* Heusler Co₂ZrSn: r²SCAN bulk modulus 162 GPa